Simulation summary

* wolframite NiWO₄, +3% (100) biaxial strain: SevenNet-l3i5 (machine-learned potential) (remark: not the ground state) lowest optical phonon at the zone centre (negative if imaginary) 89.54 cm⁻¹